First-principles data

MgSb2S4 (C2/m), Sn on Sb's site | r2SCAN+rVV10, against HSE06's band edges | acceptor ionization energy 0.79 eV | min(E_T − E_V, E_C − E_T) for the deepest defect level 0.79 eV
Ta3Cr3C (Fd-3m) | r²SCAN | theoretical density 12.58 g/cm³ | formation energy with respect to competing phases 90 meV atom⁻¹ | atomization energy per atom 6.17 eV/atom | density of states at the Fermi level 0.14 per eV per atom